Calculated properties

Calculations on the Mg$_3$Rh$_2$Zn$_4$(1 0 0) surface (C2/m, #12) (12.5 Å film) with r²SCAN yield a nearest-neighbor distance averaged over all atoms of 2.629 Å, a film thickness measured between the outermost atomic centers of 11.61 Å and a closest atom–atom distance of 2.505 Å.
With PBEsol, we obtain for a (110) thin film of TiV$_2$ (about 9 Å thick, with Sc for the outermost Ti) a nearest-neighbor distance averaged over all atoms of 2.434 Å, a thickness between the outermost atoms of 7.232 Å and a nearest-neighbour distance from a substitution site to the rest of the slab of 2.817 Å.